Calculated properties

cubic boron monoarsenide, vacancy-Be pair (V_B–Be_B), global-minimum configuration found for each charge state / DD-r2SCAN (remark: the spin is unsure; the pair may not be bound; not checked against measurements) / lowest diagonal component of the elastic dipole tensor in its principal axes, for charge state -2 and a Fermi level at the valence band edge (positive if it swells the crystal) -15.5 eV / middle eigenvalue of the elastic dipole tensor, charge state -2, E_F at the valence band maximum (positive for lattice expansion) 10.5 eV / maximum eigenvalue of the elastic dipole tensor P_ij for q = -2 and E_F = E_VBM (positive = expansive) 11.1 eV
amorphous multicomponent oxide with In, Ga and Zn cations in a mole ratio of 2:1:2, O atom (bonded to 2 In and 1 Zn; 2.90 Å from the defect) at interstitial H (charge +1; as a hydroxyl; nearest metals Zn at 2.4 Å, In at 2.7 Å, In at 2.7 Å, In at 2.8 Å and Zn at 2.9 Å) / DFT (r2SCAN) (remark: such values missed their lab check; a learned potential made the glass) / ¹⁷O quadrupolar coupling constant C_Q 4.09 MHz / electric field gradient asymmetry parameter 0.61
gaseous Mo(NCMe), name: (acetonitrile)molybdenum / binary-encounter-Bethe (BEB) theory on G0W0 levels//ωB97X-D3(BJ) (remark: not checked against measurements) / electron-impact total ionization cross section (TICS) at 50 eV 14.3 Å² / electron-impact total ionization cross section (TICS) at 70 eV 14.7 Å² / electron-impact total ionization cross section (TICS) at 100 eV 14.1 Å² / electron-impact total ionization cross section (TICS) at 200 eV 11.0 Å² / electron-impact total ionization cross section (TICS) at 500 eV 6.41 Å² / electron-impact total ionization cross section (TICS) at 1000 eV 3.87 Å²
amorphous gallium-zinc oxide (1:5 Ga:Zn), Zn atom (bonded to 4 O at 1.90 to 2.00 Å), quenched, defect-free, sample ID 3 / r2SCAN with semicore states (remark: such values missed their lab check; a learned potential made the glass) / zinc-67 quadrupolar coupling C_Q -18.3 MHz
In2O3 (Ia-3) with Ce on 6.25% of the In sites (1.9×10²¹ cm⁻³), periodic array of neutral dopants, site beside 6 O, at the undoped r2SCAN lattice, site symmetry 2, no spin-orbit coupling / HSE06 on r2SCAN geometries (remark: not checked against measurements; another form is close in energy, and other methods may prefer it; dopant states pin the Fermi level, so the carrier count is an estimate) / conduction band velocity renormalization v/v_undoped at the nominal Fermi level for one electron per dopant (corrected for Brillouin-zone folding) 1 / retained spectral weight (unfolded conduction band, at the level for 1 electron/dopant) 93 % / Ce contribution to the conduction band at the energy reached by filling it with one electron per dopant 1.1 % / percentage contribution of the replaced atom to the undoped conduction band, at the level it would fill to if each dopant gave one electron 3.2 %
h-BN (space group P63/mmc), N on B's site next to N on B's site, at the measured lattice, charge -1, spin 1/2, about C1 symmetry, nucleus: N with 3 N at 1.40 to 1.46 Å, part of the defect, 2.74 Å from the atom with the most spin / hybrid DFT (HSE06) (remark: a lower, rearranged state exists) / ¹⁴N Fermi contact hyperfine constant 9.33 MHz / ¹⁴N anisotropic hyperfine constant b (A∥ = a + 2b) 0.41 MHz / C_Q(¹⁴N) -8.11 MHz / asymmetry parameter η 0.25 / net spin within the atom's Voronoi cell 0.007 electrons / s contribution to the site's PAW-sphere spin magnetisation 0.002 electrons
reaction Hf(N(CH3)2)4(g) + 2 SiH4(g) → HfSi2(s) + 4 CH3NCH2(g) + 6 H2(g) / optB88-vdW//rev-vdW-DF2 (remark: this method missed its lab check, putting depositions too far uphill) / reaction energy (electronic) 5.02 eV / thermodynamic driving force as ΔG of reaction at 200 °C, each gas at 1 bar -0.02 eV / thermodynamic driving force as ΔG of reaction at 300 °C, each gas at 1 bar -0.90 eV / thermodynamic driving force as ΔG of reaction at 400 °C, each gas at 1 bar -1.80 eV
initially bare In0.5Ga0.5As(110), after adsorbing 11.0 Cl per nm², 1.46 nm² cell / r2SCAN+rVV10 (remark: a rebuilt layer, which a real surface needn't reach; the alloy is an ordered stand-in) / mean Bader charge before the modification, lifted surface In bonded to 5 Cl of the added atoms 0.74 e / post-modification mean Bader charge, lifted surface In bonded to 5 added Cl 1.70 e
TiI₄ on clean monoclinic ZrO₂(1̄11), 0.75 intact molecules per nm² / r2SCAN+rVV10 (remark: at best metastable, as a reacted form is lower in r2SCAN+rVV10) / substrate deformation energy E_def,sub 2.03 eV / deformation energy of the adsorbate 2.43 eV / adsorbate-slab interaction energy, excluding deformation energies -7.67 eV / E_c^nl contribution to E_ads -0.79 eV / change in zero-point vibrational energy on adsorption 0.02 eV / highest harmonic ν̃ of the adsorbate 806 1/cm
otherwise H-saturated Ge(001)(2×1), reaction Si2H6(g) → SiH3* + SiH3* (dissociative adsorption; SiH3 goes to the Ge atom and SiH3 to the Sn atom) at neighbouring atoms of two dimers in one row (bare Ge and bare Sn), 2.56 nm² supercell / r2SCAN+rVV10 / R(Si-Ge) in the transition-state geometry, new bond 2.71 Å / R(Si-Sn) in the transition-state geometry, new bond 3.02 Å / TS bond length of the Si–Si bond that is cleaved 2.46 Å / lower bound on the imaginary frequency of the transition state 114 1/cm
elementary step SiH₃CH₃* → SiH₂CH₃* + H* on the Si termination of NbSi₂(101̄2) at 16.9 nm⁻² Nb precoverage, supercell area of 1.53 nm² / rev-vdW-DF2 (remark: this method missed its lab check on clean surfaces' barriers; the surface itself rearranges; the layer rearranges into a lower form than its reference; an adsorbed state may be short-lived; the layer is metastable; no saddle, as the path falls straight to the products) / proposed-path E_max relative to infinitely separated product adsorbates 1.05 eV
2H-aluminium nitride, Zr-Zn pair (Zr_Al–Zn_Al), global-minimum configuration found for each charge state / DD-r2SCAN (remark: not checked against measurements) / lowest diagonal component of the elastic dipole tensor in its principal axes, for charge state +1 and a Fermi level at the valence band edge (positive if it swells the crystal) 15.8 eV / middle eigenvalue of the elastic dipole tensor, charge state +1, E_F at the valence band maximum (positive for lattice expansion) 17.7 eV / maximum eigenvalue of the elastic dipole tensor P_ij for q = +1 and E_F = E_VBM (positive = expansive) 18.0 eV